{"formula": "L11 CuPt", "case": "+3% (0001) biaxial strain, out-of-plane dimension fixed", "xc": "PBE", "remark": "doubtful", "electronic density of states near the Fermi level (within about 0.2 eV) [states/eV per atom]": 0.504, "average in-plane normal stress (+ tensile, − compressive) [GPa]": 11.68}
{"formula": "NbC", "sg": "P-6m2", "xc": "optB88-vdW", "electronic density of states near the Fermi level (within about 0.2 eV) [states/eV per atom]": 0.828, "⟨v_F⟩ [10⁵ m/s]": 3.639}
{"formula": "fluorite-type Al₂Au", "xc": "LDA", "electronic density of states near the Fermi level (within about 0.2 eV) [states/eV per atom]": 0.300, "⟨v_F⟩ [10⁵ m/s]": 10.93}
{"formula": "orthorhombic Al₃Cu", "sg": "Cmmm", "xc": "PBEsol", "electronic density of states near the Fermi level (within about 0.2 eV) [states/eV per atom]": 0.350, "⟨v_F⟩ [10⁵ m/s]": 10.29, "Drude ħω_p (rms average over x, y and z) [eV]": 9.664, "⟨ρλ⟩ (orientational average) [10⁻¹⁶ Ω m²]": 6.723}
{"formula": "tetragonal CNTiW", "sg": "P4/mmm", "xc": "PBEsol", "electronic density of states near the Fermi level (within about 0.2 eV) [states/eV per atom]": 0.453, "Drude ħω_p (rms average over x, y and z) [eV]": 8.434, "Drude plasma frequency for light polarized in the basal plane [eV]": 8.210, "Drude plasma energy ħω_p along the c axis [eV]": 8.864, "⟨ρλ⟩ (orientational average) [10⁻¹⁶ Ω m²]": 5.540, "bulk resistivity × MFP, basal plane [10⁻¹⁶ Ω m²]": 5.916}
{"formula": "tetragonal Mo₂N", "sg": "P4₂/mnm", "xc": "r2SCAN", "electronic density of states near the Fermi level (within about 0.2 eV) [states/eV per atom]": 0.669}
{"formula": "Ti3AlB", "sg": "Pm-3m", "case": "on the lattice of Ti3AlC", "xc": "r2SCAN", "electronic density of states near the Fermi level (within about 0.2 eV) [states/eV per atom]": 0.512, "Drude ħω_p (rms average over x, y and z) [eV]": 3.572, "⟨ρλ⟩ (orientational average) [10⁻¹⁶ Ω m²]": 14.24}
{"formula": "orthorhombic AgAl₃", "sg": "Cmmm", "xc": "PBEsol", "electronic density of states near the Fermi level (within about 0.2 eV) [states/eV per atom]": 0.355, "⟨v_F⟩ [10⁵ m/s]": 10.57, "Drude ħω_p (rms average over x, y and z) [eV]": 9.576, "⟨ρλ⟩ (orientational average) [10⁻¹⁶ Ω m²]": 6.992}